DFT results

We ran HISS on a Si dangling bond (backed by two Si and one O) with added NH2 near the interface of HfO2 on Si(001) (top interface HfO<sub>2</sub>/Si(001), no. 1, 0.5 Å on the Si side) (remark: one site in one model; the site was built around H, so may be tight; a lower structure may be missing; not checked against measurements) and found that its E<sub>b</sub> (positive if bound) relative to an isolated NH<sub>2</sub> radical at fixed charge 0 is 4.08 eV, its binding energy (positive if bound) relative to a free NH2 radical (Fermi level at the VBM of Si) is 3.66 eV, its binding energy (positive if bound) relative to a free NH2 radical (Fermi level at mid-gap of Si) is 4.08 eV and its binding energy (positive if bound) relative to a free NH2 radical (Fermi level at the CBM of Si) is 4.04 eV.